First-principles data

Within r2SCAN+rVV10, Ca:Hf0.5Zr0.5O2 in the antipolar Pbca phase, 6.25 cation% Ca, with compensating V_O on 3.12% of O sites (on a (001) polar-phase template at 0% epitaxial strain, in its own energetically favored orientation, one Hf15Zr15Ca2O62 quasirandom configuration) is found to have a mean atomic charge of Ca from Bader analysis of 1.59 e, a mean atomic charge of Hf from Bader analysis of 2.72 e, a mean atomic charge of Zr from Bader analysis of 2.68 e and a mean atomic charge of O from Bader analysis of -1.36 e.
Ca and Ti co-doped wurtzite AlN (16.7% and 16.7% of cation sites, respectively) (film orientation (0001), -2% biaxial strain, Al32Ca8Ti8N48 simulation cell, one quasi-random structure) was studied in r2SCAN+rVV10, where its mean atomic charge of Ca from Bader analysis equals 1.43 e.
Within r2SCAN+rVV10, P21/c Hf0.5Zr0.5O2 with 3.12% of the cations replaced by Ca and 3.12% by W (fully relaxed Hf15Zr15CaWO64 supercell, one special quasi-random structure) is found to have a mean atomic charge of Ca from Bader analysis of 1.57 e, a mean atomic charge of Hf from Bader analysis of 2.72 e, a mean atomic charge of Zr from Bader analysis of 2.68 e, a mean atomic charge of W from Bader analysis of 3.14 e and a mean atomic charge of O from Bader analysis of -1.34 e.